At the r²SCAN level, a Si dangling bond (backed by two C and one N) with added NH2 near the interface of nitrided SiO2 on 4H-SiC(11-20) (0.7 Å into the 4H-SiC from interface 2) (remark: one site in one model; the site was built around H, so may be tight; a lower structure may be missing; its depth differs with its charge; not checked against measurements) shows a passivation reaction energy (negative if exothermic) exchanging atoms with N2 molecules and H2 molecules (Fermi level at mid-gap of 4H-SiC) of -2.79 eV and a defect passivation reaction energy from NH₃ evolving 1/2 H₂, exothermic negative, EF at midgap of 4H-SiC of -1.80 eV.